1. NiTiTeO6 (P42nm), gap: HSE06, wavelength: 262, period: 106, width: 32, height: 158: r2SCAN+U with the gap of HSE06, with independent particles optical constant n of the film at a wavelength of 262 nm 2.82, thin-film extinction coefficient (k) at λ = 262 nm 0.52